- ordered In0.2Ga0.8Sb [Imm2], (100) surface, 4.4 Å film: DFT-r2SCAN average nearest-neighbor distance 2.630 Å, z_max − z_min of the slab's atomic positions 2.988 Å, shortest interatomic distance 2.606 Å
- hafnium copper silicide HfCuSi2 [P4/nmm], (100) surface, 5.5 Å film: DFT-r2SCAN average nearest-neighbor distance 2.470 Å, z_max − z_min of the slab's atomic positions 3.690 Å, shortest interatomic distance 2.307 Å
- HfFeGe [I4/mmm], (001) surface, 13.1 Å film: DFT-r2SCAN average nearest-neighbor distance 2.606 Å, z_max − z_min of the slab's atomic positions 10.99 Å, shortest interatomic distance 2.547 Å
- Ba-Pd-Ag-Zn compound BaPdAgZn, thin film exposing the (11-20) face, about 9 Å thick, with Mg for the outermost Ag: DFT-PBEsol average nearest-neighbor distance 2.710 Å, out-of-plane distance between the outermost atoms 7.163 Å, distance from a substituent to the closest unsubstituted atom of the slab 2.688 Å